crystal	symmetry	theory	separation of the two highest valence bands in the VBM spin channel [eV]
Sr3FeNb2O9	P-1	r2SCAN+U	1.08
Dy2Tc2O7	Fd-3m	DFT (r2SCAN)	0.00